Calculated properties

formula, symmetry, system, method, surface energy γ [J m-2]
trigonal Cu2MgSrZn2, "P-3m1, trigonal", "(11-20) slab, t_film = 6.4 Å", DFT-PBEsol, 1.04